Calculated properties

According to RPBE//rev-vdW-DF2, Al(CH3)F2 adsorbed on Mo(111) (remark: the same calculation in rev-vdW-DF2 missed its lab check on binding energies) has a harmonic free energy of adsorption at 10 Pa (200 °C) of -0.76 eV, a harmonic free energy of adsorption at 10 Pa (300 °C) of -0.48 eV and a harmonic free energy of adsorption at 10 Pa (400 °C) of -0.20 eV.